Crystal	Symmetry	System	Functional	Result
KBaCo2O4	I-4	-	r²SCAN+U	theoretical density 4.96 g cm⁻³; E_hull (compound itself excluded from the hull) 36 meV atom⁻¹
Mn₂LaN₂	I4/mmm	-	DFT (r2SCAN)	net spin moment 0.0 μB per atom
TlGa3	Pmmn	-	DFT (r2SCAN)	formation enthalpy 0.1 eV/atom
RhAsS	Pca2₁	start: r²SCAN	G₀W₀@r²SCAN	minimum direct band gap E_g (G0W0 on r2SCAN) 2.24 eV; G₀W₀/r²SCAN gap difference E_g(direct) − E_g(fundamental) 0.33 eV